Calculated properties

formula  space group  system  functional  remark  result
sinoite (Si2N2O)  -  nitrogen-aluminum pair (N_O–Al_Si), charge 0, spin 1, about C1 symmetry, nucleus: Si with 4 N at 1.69 to 1.75 Å, 1.75 Å from the atom with the most spin  DD-PBE0 on HSE06 geometries  -  net unpaired spin inside the atomic Voronoi polyhedron -0.005 electrons
4H-SiC  -  fluorine-silicon pair (F_i–Si_C), 4H polytype, charge +3, on the C site with 4 Si at 1.89 Å, atom: F with 2 Si at 1.72 to 1.74 Å, part of the defect  r²SCAN ΔSCF  such values missed their lab check, which had only other elements  F 1s core-level binding energy shift relative to substitutional F on the C site in charge state +1 1.12 eV; initial-state F 1s binding-energy shift with respect to the F_C defect with charge +1 1.01 eV; final-state contribution to the F 1s core-level shift relative to F on the C site in charge state +1 0.11 eV
ordered Hf0.5Zr0.5O2  Pc  hydrogen-tungsten pair (H_i–W_Hf), overall spin moment 2 μB when the defect charge is +1, 1 μB when it is 0, metastable arrangement when it is 0  r2SCAN  such energies were too low in their lab check  vertical photoionisation energy for electron release from charge state 0 1.43 eV
reaction Rh(hfac)(CO)2(g) + 3/4 Al(CH3)3(g) → Rh(s) + 3/4 Al(hfac)(CH3)2(g) + 1/2 CF3CHO(g) + 1/2 C2H4(g) + 2 CO(g)  -  hfac: hexafluoroacetylacetonate  rev-vdW-DF2  this method missed its lab check, putting depositions too far uphill  electronic energy change of the reaction, ΔE 0.35 eV; reaction free energy at 200 °C with each gas at 1 bar -1.11 eV; reaction free energy at 300 °C with each gas at 1 bar -1.39 eV; reaction free energy at 400 °C with each gas at 1 bar -1.67 eV
gaseous GaCl2(AsH3)  -  name: (arsine)dichlorogallium  binary-encounter-Bethe (BEB) theory on G0W0 levels//ωB97X-D3(BJ)  not checked against measurements  electron impact energy at maximum σ_ion 64 eV
InAs (F-43m) with Sn on 3.12% of the As sites (5.6×10²⁰ cm⁻³)  -  periodic array of neutral dopants, at the undoped r2SCAN+rVV10 lattice, no spin-orbit coupling  TASK on r²SCAN geometries  not checked against measurements  Fermi level position below the valence band maximum 0.146 eV; Fermi level position below the conduction band minimum 0.676 eV
amorphous In2O3  -  reaction In-O + NH3 → In-NH2 + H-O of one molecule with one In-O bond, at one 2.15 Å bond picked for a low product, with the attacked In bonded to 6 O, and the leaving O to 4 In at angles of 95°, 103° and 124° to the bond  r²SCAN+rVV10  a learned potential made the glass; other bonds change too  ΔZPE of reaction (vs. free molecule + bare glass) 0.10 eV
CH2OH on F/Ir(211) at an F precoverage of 12.8 atoms/nm²  -  lateral cell area: 1.09 nm²  RPBE//rev-vdW-DF2  the same calculation in rev-vdW-DF2 missed its lab check on clean surfaces  formation energy referenced to gas-phase CH4, H2O and H2 0.90 eV
reconstructed amorphous SiO2 with OH, plus 0.7 HF per nm²  -  recoil ejection of Si(OH)2 from the surface, 16.64 eV of recoil energy imparted along the outward normal to the entire Si(OH)2 moiety, attached via 2 Si–O bonds with its Si lying 2.52 Å beneath the topmost atom, 1.45 nm² simulation cell, 0 K, single run  r²SCAN molecular dynamics  a learned potential made the glass  polar emission angle of SiO(OH)2 on clearing the surface 48 deg; parallel kinetic energy E_∥ of SiO(OH)2 on clearing the surface 1.44 eV; internal (rotational + vibrational) kinetic energy of the ejected SiO(OH)2 as it comes clear 1.11 eV; kinetic energy E_k of the slab as the SiO(OH)2 comes free of the surface 1.84 eV; maximum atomic displacement in the slab as the SiO(OH)2 clears the surface 2.05 Å
bare Mo(110)  -  band of the C-H stretch of CH2 bonded to C and two Mo (the lower in wavenumber of 2 such; one mode per cell) at the reacting site after the step Et* → CH2=CH2* + H* (earlier: Et is adsorbed alone), 1.1 nm² cell  r²SCAN+rVV10  such values missed their lab check in r2SCAN+rVV10; the product may have lower forms  harmonic frequency 2675 1/cm; Morse-estimated fundamental ν_01 2541 1/cm; harmonic freq. (deuterated, H → D) 1957 1/cm
β-Si3N4(0001) (F: 6.0 nm⁻², NH: 6.0 nm⁻²) plus 4.0 adsorbed HF per nm²  -  A = 1.50 nm² per surface cell  HSE06//r²SCAN+rVV10  a rebuilt layer, which a real surface needn't reach  CBM of the slab's upper half vs. vacuum -0.85 eV
Cu_Co at the Σ3 (112)[1-10] STGB in fluorite-type CoSi2  -  segregant areal density 0.96 nm^-2  r2SCAN  not checked against measurements  segregation energy at the most favourable site relative to the corresponding bulk CoSi2 site, negative if bound -0.20 eV
EtSH adsorbed on Pt(111), with a quarter layer of O in fcc hollows (2×2)  -  adsorbed as the whole molecule, 0.94 per square nanometre  rev-vdW-DF2  not checked against measurements  adsorption energy (negative if bound) -1.43 eV
HfSiO4  I41/amd  Ru on Si's site, with the pure elements as reservoirs  HSE06  a hybrid suits this metal reservoir poorly; not checked against measurements  formation energy with the Fermi level at midgap 8.61 eV; defect charge state q (E_F at midgap) 0.00 e; formation energy at the VBM for charge state +2 4.84 eV; formation energy at the VBM for charge state +1 6.16 eV; formation energy at the VBM for charge state -1 12.41 eV; formation energy at the VBM for charge state -2 17.80 eV
one H2 molecule on free-standing monolayer 1H-MoS2 with a hole of one ring (three Mo and three S columns)  -  -  rev-vdW-DF2 on r²SCAN+rVV10 geometries  r2SCAN+rVV10 missed its lab check on the few such cases measured; the empty sheet may be in a higher spin state; one such state, which may not be the lowest  energy relative to the free gas when chemisorbed -0.56 eV
antipolar orthorhombic (Pbca) Hf0.5Zr0.5O2 with La on 12.5% of the cation sites and compensating vacancies on 3.12% of the O sites  -  clamped to the polar phase's (111) plane at -2% biaxial strain, in its own lowest orientation, one quasi-random Hf14Zr14La4O62 cell  LDA  not checked against measurements  shortest pseudocubic lattice parameter 4.994 Å; intermediate pseudocubic lattice parameter 5.091 Å; longest pseudocubic lattice parameter 5.204 Å
BAs  F-43m  germanium on the boron sublattice at the As-core 30° Shockley partial dislocation, Burgers vector 1/6⟨112⟩, line along ⟨110⟩, glide plane (111), core structure: glide set, with its core atoms paired along the line, one defect per 13.5 Å of line  HSE06 on r²SCAN geometries  not checked against measurements; includes the potential of a charged line, which depends on the cell  (+1/-1) transition level above the bulk valence band maximum for the defect at the dislocation core 0.82 eV
In-Ga-Zn oxide (amorphous, 4:2:3 metal atomic ratio)  -  metal with a share of the trapped electrons at an O vacancy holding one H (charge -1; with two electrons trapped on metals)  r²SCAN ΔSCF  not checked against measurements; a learned potential made the glass; without the cell's charged background, about 0.2 eV higher per unit of positive charge; most sites may ionize in a larger cell; most sites are probably less stable than at charge +1  Zn 2p ⟨ΔE_b⟩ over 5 Zn sites (zero at the mean Zn binding energy of the film without defects) -0.07 eV; Zn 2p BE shift vs. the defect-free film's Zn mean (lowest of 5 Zn sites) -0.31 eV; Zn 2p chemical shift with respect to the average Zn 2p binding energy in the defect-free film, highest of 5 sites where that atom is zinc 0.18 eV
cubic GaP  -  vacancy-nitrogen pair (V_Ga–N_P), charge -1, spin 1, about C3v symmetry, nucleus: P with 4 Ga at 2.36 to 2.39 Å, 3.93 Å from the atom with the most spin, mean of 6 alike  HSE06  the isotropic part lacks core polarization  isotropic ³¹P hyperfine coupling constant 14.9 MHz; dipolar ³¹P hyperfine coupling T (A∥ = A_iso + 2T) 7.76 MHz
reaction Si(OH)3-H + HF2⁻ in water with NH4⁺, breaking the Si-H bond  -  associative route in 1 M pre-associated etchant with 3 extra explicit solvent waters  ωB97M-V/SMD//B3LYP-D4  this method missed its lab check  free energy of the pre-reaction complex with respect to the isolated reactants at 25 °C 8.0 kJ mol⁻¹; ΔG of TS1 for Si-F bond formation at 25 °C with respect to the separate reactants 52.6 kJ mol⁻¹; free energy ΔG of the reaction intermediate referenced to infinitely separated reactants (adduct, 25 °C) 26.8 kJ mol⁻¹; free energy of the second transition state (Si–H bond breaking and hydrogen transfer) with respect to the isolated reactants at 25 °C 60.9 kJ mol⁻¹; G(product complex) − G(separated reactants) at 25 °C -82.4 kJ mol⁻¹
bare tetragonal SrTiO3(001), SrO-ended  -  ordered monolayer of the phosphonic acid C10H6F17O3P (R-PO(OH)2 → RPO3H* + H*, R = 1H,1H,2H,2H-perfluorodecyl, H* on a surface anion), 2.2 molecules per nm², 2 per cell  optB88-vdW on rev-vdW-DF2 geometries  not checked against measurements; protons moved, so the layer isn't quite the equation's product; includes a rearrangement of the surface  monolayer formation energy per molecule from the uncoated substrate and the vapor (negative values favorable) -4.62 eV
N2H4* → NH2NH* + H* step on an Ru(10-15) slab with 2.4 Me-amd per nm² already adsorbed  -  1.69 nm² cell, Me-amd: N,N'-dimethylacetamidinate  RPBE//rev-vdW-DF2  not checked against measurements  reaction energy at infinite separation of the adsorbed species 0.29 eV
In-Ga-Zn oxide (amorphous, 2:1:3 metal atomic ratio)  -  O atom (bonded to 2 In, 1 Ga and 1 Zn; 3.36 Å from the defect) at an O vacancy (charge 0; the missing O was bonded to 2 In and 1 Zn; nearest metals In at 2.0 Å, Zn at 2.3 Å, In at 2.6 Å, Zn at 2.6 Å and In at 3.0 Å)  LAK on r²SCAN geometries  such values missed their lab check; a learned potential made the glass; it may ionize in a larger cell  oxygen-17 quadrupolar coupling C_Q -2.58 MHz
monoclinic HfO2  -  substitutional strontium on the hafnium site (Sr_Hf), defect charge -1, electron spin 1/2, point symmetry ~C1  r²SCAN on HSE06 geometries  this charge is never the stable one  total net spin on hafnium atoms -0.02 electrons; total net spin on oxygen atoms 1.01 electrons; total net spin on strontium atoms 0.02 electrons